We ran LDA on a neutral missing Cl atom (6-fold site) in Ag6 Cl8 Mg1 (Fm-3m) (30-atom host supercell, chemical potentials taken from the elemental phases) (remark: doubtful: it includes the strain energy of another functional's geometry) and found that its E_form is 1.80 eV. We ran PBEsol on a neutral missing O atom (site 5 of 6) in Mg5 O6 Zn1 (Amm2) (48-atom host supercell, chemical potentials taken from the elemental phases) and found that its E_form is 5.55 eV.